LaFAt2 (space group #160), isolated sheet, 1 layer thick / PET-MAD-S 1.6+D3(BJ) (machine-learned potential) / cleavage energy 0.29 J/m²
intermetallic Sc4Ru3In (space group #123), V_{Ru}^{×} center (site 2 of 3), 32-atom host supercell / DFT-HSE06 / density of states within about 0.4 eV of the Fermi energy 0.383 states/eV per atom
hafnium tantalum silicide (HfTa3Si2) (space group #42), (110) face, 8.8 Å thin film / TASK / density of states within about 0.2 eV of the Fermi energy 0.492 states/eV per atom
strontium hafnium iron oxide (Sr3HfFe2O9) (space group #164), Mn_{Fe} center, 1 of 6 replaced / DFT-r2SCAN / total spin magnetic moment of the cell 23 Bohr magnetons
intermetallic VCr3 (space group #123), v_{V}^{×} center, supercell of 32 atoms, under vanadium-rich conditions / AM05 (remark: doubtful: it includes the strain energy of another functional's geometry) / defect formation enthalpy ΔHf 4.29 eV
Na2Ga2GeS6 (space group #43), Si_{Ge} center, 1 of 4 replaced / sX-LDA / computed maximum gap around the Fermi energy 3.362 eV / computed energy gap between occupied and unoccupied states 3.362 eV [experimental value: undoped Na2Ga2GeS6 (orthorhombic, Fdd2): band gap 3.29 eV]
intermetallic TiMo4 (space group #166) / DFT-r2SCAN / V/N 15.6 A^3/atom
ytterbium platinum boride (YbPt2B) (space group #180), (11-20) face, 8.9 Å thin film / v2-sregTM / E_vac − EF 4.04 eV